Simulation summary

PtWSe₄ (space group C2/m)
functional: r²SCAN+rVV10
formation energy per atom: -0.5 eV per atom

FeIr2Cu (space group R-3m)
functional: DFT-r2SCAN
net magnetic moment μ: 0.0 μB/atom

ZnInTe (space group P3̄m1)
functional: r²SCAN+rVV10
volumetric mass density: 5.49 g/cm^3
signed distance to the hull of all other phases (positive above): 324 meV per atom
energy of cohesion: 2.31 eV per atom
total density of states (TDOS) at E_F: 0.56 per eV per atom

CoThCl6 (space group Pnna)
functional: r²SCAN+U+rVV10
volumetric mass density: 3.40 g/cm^3
signed distance to the hull of all other phases (positive above): 65 meV per atom

LaPd₅(101̄1) surface (space group P6/mmm)
functional: DFT-r2SCAN
E_surf: 1.5 J/m^2

cubic perovskite BZO
functional: the RPA on formation and cohesion (on r²SCAN's orbitals)
remark: from hcp Zr
ΔE_f^RPA: -3.59 eV per atom
experimental value: formation enthalpy = -1779.5 kJ/mol (298 K)

MgNi₄S₅ (space group C222₁)
functional: r²SCAN+rVV10
V/N: 15 Å^3/atom

LaMg₂H₇ (space group P4₁2₁2)
functional: DFT-r2SCAN
average H₂ desorption energy for complete release: 1.11 eV per molecule
theoretical weight loss on complete H₂ release: 3.63 %

Mo₃Co₄ZnGe₄ (space group I4̄2m)
functional: DFT-HSE06
theoretical minimum direct energy gap: 1.02 eV

PbPuTe₂ (space group R3̄m)
functional: r²SCAN+rVV10
net magnetic moment μ: 1.5 μB/atom

SrLa₂MnO₆ (space group P2₁/c)
functional: r²SCAN+U
formation energy per atom: -3.1 eV per atom

InMo₃F₁₂ (space group P2₁/c)
functional: DFT-r2SCAN
volumetric mass density: 4.58 g/cm^3
signed distance to the hull of all other phases (positive above): 1 meV per atom
energy of cohesion: 4.49 eV per atom

FeNi₂ (space group Immm)
functional: DFT-r2SCAN
volumetric mass density: 8.76 g/cm^3
signed distance to the hull of all other phases (positive above): 37 meV per atom
energy of cohesion: 4.74 eV per atom
total density of states (TDOS) at E_F: 0.63 per eV per atom
experimental value: FeNi2 (awaruite, Pm-3m): density = 8.1 g/cm³ (natural mineral, specific gravity, minor Co, S and SiO2)

NdRu₂O₅ (space group Pnma)
functional: DFT-HSE06
V/N: 11 Å^3/atom

CoPd₂Te₂ (space group Ibam)
functional: DFT-PBEsol
volumetric mass density: 9.91 g/cm^3
signed distance to the hull of all other phases (positive above): -11 meV per atom
total density of states (TDOS) at E_F: 0.42 per eV per atom

SrBC₂ (space group P2₁/c)
functional: r²SCAN+rVV10
V/N: 14 Å^3/atom